DFT results

LaMg2Ni9 in R-3m, (11-26) surface by r2SCAN → workfunction 3.82 eV
Se4Ti5(210) surface in I4/m by r2SCAN → workfunction 3.60 eV
Al2OsPd(001) surface in P4/mmm by r2SCAN → workfunction 3.82 eV
As2Te4Zr5(0001) surface in R-3m by r²SCAN+D4 → workfunction 5.16 eV
ZrTi4Be5 in P4/mmm, (101) surface by r2SCAN → workfunction 3.98 eV
B2 CaPd(110) surface by r²SCAN+rVV10 → workfunction 3.18 eV
HfPtZn(021) surface in Cmcm by PBEsol → workfunction 3.63 eV
Cr in Pm-3n, (211) surface, no spin by r2SCAN → workfunction 4.41 eV; vs expt.: Cr (bcc, Im-3m): work function = 4.6 eV